Computed values

Calculations on La_Y in ThSi2-type yttrium disilicide (substituted fraction x = 1/10) with DFT (r2SCAN) yield a density of states within about 0.4 eV of the Fermi level of 0.436 states/eV per atom.